Formula	Space group	Case	Theory	Remark	Formation energy relative to that of off-center O on Al's site [eV]
AlRu	Pm-3m, No. 221	rearranged defect that replaces one Al with O	RPBE	not checked against measurements; it's magnetic in only some functionals	-0.58